Al5GaN5As (P1), +2.4% biaxial strain in the (001) plane by OFR2 → calculated band gap 0.78 eV
monoclinic Pt3Si4 (#12) by HSE06 hybrid DFT → calculated band gap 0.00 eV
Ag9Au (P4/m) by DFT (PBEsol) → calculated band gap 0.00 eV
rhombohedral BaAgCu2 (#166) by HSE06 hybrid DFT → calculated band gap 0.00 eV
monoclinic C4H12Ag2N4O8Pt (#14), P = 2 GPa by HSE06+D3 → calculated band gap 2.62 eV
tetragonal Hf2TiRu (#123), biaxially strained by -0.75% in the (001) plane by DFT (PBEsol) → calculated band gap 0.00 eV
Mg2NF (Fd-3m) by HSE06 hybrid DFT → calculated band gap 2.16 eV
monoclinic C7H3IN4 (#4), P = 3 GPa by HSE06+D3(BJ) → calculated band gap 3.11 eV